Pt2Mn9B8 in Immm was studied in r2SCAN meta-GGA, where its volume equals 10 Å³/atom.
MoVZn2RbO8 in C2/c was studied in r2SCAN meta-GGA, where its volume equals 18 Å³/atom.
Within r²SCANh, Ga14ZnGeN16 in P-4m2 is found to have a volume of 11 Å³/atom.
Within HSE06 hybrid DFT, Ti7Ga8PbO28 in P1 is found to have a volume of 13 Å³/atom.